DFT results

When the point defect Rh_Sn in rutile tin dioxide (charge 0, spin 1/2, about D2h symmetry, nucleus: Sn with 6 O at 2.06 to 2.07 Å, 3.18 Å from the atom with the most spin, mean of 2 alike) is calculated with HSE06 (remark: the isotropic part lacks core polarization), the a_iso(¹¹⁹Sn) is 34.5 MHz and the axial component b of the tin-119 hyperfine tensor (A∥ = A_iso + 2b) is -0.64 MHz.